- YGaN2 in P-3m1: HSE computed band gap 1.3 eV